amorphous SiO2, one HCl molecule, at one cell's bottleneck, in a ring of 9 Si and 9 O atoms, centred 2.51 Å from the nearest atom of the undisturbed glass, closest contact H to O 1.70 Å by transition-state theory on r2SCAN+rVV10 (remark: not checked against measurements; a learned potential made the glass; may hold only below about 10^5 Pa; uncertain by an order of magnitude or more; a real film may be far more permeable) => log10(P in mol/m/s/Pa) for the given cell, dilute-gas regime, 25 °C -17.8